According to HSE06, Ga2MnSO3 (P1) (remark: not the ground state) has a heat of formation of -1.7 eV/atom.
According to PBEsol, Li4HfS4 (I-42m) has a heat of formation of -1.3 eV/atom.